Simulation summary

GGA-PBEsol predicts that ZnHgBe2Te4 (Pmm2) has a bulk modulus of 53 GPa.
r²SCAN predicts that Y2S2Se (Immm) has a bulk modulus of 55 GPa.
SevenNet-0 (machine-learned potential) gives CdB2TiO6 (R-3) a bulk modulus of 128 GPa.
MACE-MPA-0 (machine-learned potential) predicts that NbScSr2O6 (Fm-3m) has a bulk modulus of 145 GPa.
GGA-PBEsol gives BaPdNiSi (R3m) a bulk modulus of 72 GPa.
GGA-PBEsol gives Ga2Al2AsBi3 (P3m1) a bulk modulus of 46 GPa.
DFT-LDA predicts that Pb3Si2 (R-3m) has a bulk modulus of 48 GPa.
HSE predicts that KIBr2 (P63/mmc) has a bulk modulus of 8 GPa.
PET-MAD-S 1.6+D3(BJ) (machine-learned potential) gives Sb2S2Se (R-3m) a bulk modulus of 36 GPa.
PET-OMAD-S (machine-learned potential) gives MgCd2STe2 (Cm) a bulk modulus of 43 GPa.
GGA-PBEsol gives Sn2Ge3C (Imm2) a bulk modulus of 70 GPa.
HSE gives Sc2MgB6 (P6/mmm) a bulk modulus of 186 GPa.
SOGGA gives Zn3SeTe2 (P63mc) a bulk modulus of 55 GPa.
SevenNet-l3i5 (machine-learned potential) gives La3YO (Pm-3m) a bulk modulus of 54 GPa.
PET-OMat-S (machine-learned potential) gives SnCuZr (P-6m2) a bulk modulus of 106 GPa.
HSEsol gives Lu4SnC2Bi (P-6m2) a bulk modulus of 95 GPa.
r²SCAN predicts that YMn2O6 (P-31m) has a bulk modulus of 173 GPa.
MACE-MPA-0 (machine-learned potential) gives InAgSTe (I212121) a bulk modulus of 40 GPa.
GGA-PBEsol gives Ag3YMg2 (P4/mmm) a bulk modulus of 71 GPa.
MACE-MPA-0 (machine-learned potential) predicts that InAgMgSe3 (Cm) has a bulk modulus of 42 GPa.
MACE-MPA-0 (machine-learned potential) gives CuAuZr4 (Cmmm) a bulk modulus of 118 GPa.
MACE-MPA-0 (machine-learned potential) predicts that InY2La (P4/mmm) has a bulk modulus of 46 GPa.
GGA-PBEsol gives Sc6BiSbPS3 (C2) a bulk modulus of 87 GPa.
PET-OMat-S (machine-learned potential) gives Ti6Zr2HfCN2 (Cm) a bulk modulus of 130 GPa.